DFT results

[transition-state theory on r2SCAN+rVV10 with PBEsol's prefactor] a single Cu adatom on two layers of pseudomorphic Co on Cu(111) (remark: not checked against measurements; the added element's arrangement is assumed; only a scale, as the barrier is under 3 kT): k_hop per path along the easiest direction (T = 25 °C) = 1.1e+11 s⁻¹, k_hop per path along the easiest direction (T = 100 °C) = 2e+11 s⁻¹, k_hop per path along the easiest direction (T = 250 °C) = 3.9e+11 s⁻¹, k_hop per path along the easiest direction (T = 400 °C) = 5.6e+11 s⁻¹